formula & symmetry & case & functional & remark & result \\
\hline
ZnTe & F-43m & slip by 1/2[1-10] on (111), in the shuffle set, with 10×10²⁰ free holes per cm³ & PBEsol on r2SCAN geometries & not checked against measurements & unstable stacking energy, atoms relaxed laterally as well as along the fault normal 619 mJ/m² \\
Si & P6$_{3}$/mmc, no. 194 & slip by 1/3[$\bar{1}$$\bar{1}$23] on the (11$\bar{2}$2) plane, cut between adjacent atomic planes with a spacing of 1.23 Å & r²SCAN & not checked against measurements & unstable stacking energy, atoms relaxed only perpendicular to the fault plane 2506 mJ/m²; position of the unstable stacking fault as a fraction of the slip vector (normal relaxation only) 0.75; ideal shear strength (atoms relaxed only normal to the slip plane) 25.98 GPa \\
AlAs & F$\bar{4}$3m, no. 216 & slip by 1/2[1$\bar{1}$0] on the (111) plane, shuffle plane, p-type with a carrier density of 10×10²⁰ cm⁻³ & r²SCAN & not checked against measurements & unstable stacking energy, atoms relaxed only perpendicular to the fault plane 1174 mJ/m²; position of the unstable stacking fault as a fraction of the slip vector (normal relaxation only) 0.5; ideal shear strength (atoms relaxed only normal to the slip plane) 9.91 GPa \\
InSb & F$\bar{4}$3m, no. 216 & slip by 1/6[11$\bar{2}$] on the (111) plane, twinning-type slip in the glide set, adjacent to an intrinsic stacking fault & LDA on r2SCAN geometries & not checked against measurements & unstable SFE with respect to the perfect crystal, out-of-plane relaxation only 959 mJ/m²; generalised planar fault energy at full slip, measured from the fault-free crystal, with relaxation restricted to the normal direction 39.1 mJ/m² \\
AuCu$_{3}$ & Pm$\bar{3}$m, no. 221 & slip by 1/2[1$\bar{1}$0] on the (111) plane, interlayer gap 2.12 Å at the cut, equibiaxial tensile strain of 2% within the slip plane & r²SCAN & not checked against measurements & unstable stacking energy, atoms relaxed only perpendicular to the fault plane 576 mJ/m²; position of the unstable stacking fault as a fraction of the slip vector (normal relaxation only) 0.53; ideal shear strength (atoms relaxed only normal to the slip plane) 6.61 GPa; generalized stacking fault energy (GSFE) at the end of the slip path, relaxed only normal to the fault plane 152 mJ/m² \\
Ge & Fd$\bar{3}$m, no. 227 & slip by 1/2[1$\bar{1}$0] on the (111) plane, shuffle plane, 2% in-plane biaxial compression & HSE06 on r2SCAN geometries & not checked against measurements; the cell has little or no gap & unstable stacking energy, atoms relaxed only perpendicular to the fault plane 1531 mJ/m² \\
Re & P63/mmc & slip by 1/3[1-100] on (0001), under 3% tensile strain along the plane's normal, counting the work against that constant stress & LDA on r2SCAN geometries & not checked against measurements; the crystal is soft or unstable, so it depends on the cell's height & unstable stacking energy, atoms relaxed only perpendicular to the fault plane 643 mJ/m²; generalized stacking fault energy (GSFE) at the end of the slip path, relaxed only normal to the fault plane 203 mJ/m² \\
HfN & Fm$\bar{3}$m, no. 225 & slip by 1/6[$\bar{1}$$\bar{1}$2] on the (111) plane & LDA on r2SCAN geometries & not checked against measurements & unstable stacking energy, atoms relaxed only perpendicular to the fault plane 1668 mJ/m²; generalized stacking fault energy (GSFE) at the end of the slip path, relaxed only normal to the fault plane 1099 mJ/m² \\
Ru & P6$_{3}$/mmc, no. 194 & slip by 1/3[$\bar{1}$2$\bar{1}$0] on the (10$\bar{1}$0) plane & r²SCAN & not checked against measurements & unstable stacking energy, atoms relaxed only perpendicular to the fault plane 1213 mJ/m²; position of the unstable stacking fault as a fraction of the slip vector (normal relaxation only) 0.4; ideal shear strength (atoms relaxed only normal to the slip plane) 18.41 GPa \\
AlTi & P4/mmm, no. 123 & slip by 1/2[1$\bar{1}$0] on the (111) plane & RPBE on r2SCAN geometries & not checked against measurements & unstable stacking energy, atoms relaxed laterally as well as along the fault normal 493 mJ/m² \\
SZn & F$\bar{4}$3m, no. 216 & slip by 1/6[11$\bar{2}$] on the (111) plane, glide set, n = 10×10²⁰ cm⁻³ & HSE06 on r2SCAN geometries & not checked against measurements & unstable stacking energy, atoms relaxed only perpendicular to the fault plane 744 mJ/m²; generalized stacking fault energy (GSFE) at the end of the slip path, relaxed only normal to the fault plane 21.8 mJ/m² \\
GaN & P63mc & slip by 1/3[2-1-10] on (0001), in the shuffle set & PBEsol on r2SCAN geometries & not checked against measurements & unstable stacking energy, atoms relaxed only perpendicular to the fault plane 2374 mJ/m² \\
CdTe & F$\bar{4}$3m, no. 216 & slip by 1/6[11$\bar{2}$] on the (111) plane, slip between the narrowly spaced planes (glide set), biaxial in-plane strain of −2% & HSE06 on r2SCAN geometries & not checked against measurements & unstable stacking energy, atoms relaxed only perpendicular to the fault plane 531 mJ/m²; generalized stacking fault energy (GSFE) at the end of the slip path, relaxed only normal to the fault plane 9.6 mJ/m² \\
MoSi$_{2}$ & I4/mmm, no. 139 & slip by 1/2[1$\bar{1}$1] on the (110) plane, interlayer gap 2.25 Å at the cut, equibiaxial tensile strain of 2% within the slip plane & r²SCAN & not checked against measurements & unstable stacking energy, atoms relaxed only perpendicular to the fault plane 2394 mJ/m²; position of the unstable stacking fault as a fraction of the slip vector (normal relaxation only) 0.27; ideal shear strength (atoms relaxed only normal to the slip plane) 31.33 GPa \\
NSc & Fm$\bar{3}$m, no. 225 & slip by 1/2[1$\bar{1}$0] on the (111) plane & PBEsol on r2SCAN geometries & not checked against measurements & unstable stacking energy, atoms relaxed only perpendicular to the fault plane 2778 mJ/m² \\
AsB & F$\bar{4}$3m, no. 216 & slip by 1/6[11$\bar{2}$] on the (111) plane, glide set, ε$_{⊥}$ = −3% (tension positive), work against the corresponding fixed normal stress included & LDA on r2SCAN geometries & not checked against measurements & unstable stacking energy, atoms relaxed only perpendicular to the fault plane 2668 mJ/m²; generalized stacking fault energy (GSFE) at the end of the slip path, relaxed only normal to the fault plane 88.6 mJ/m² \\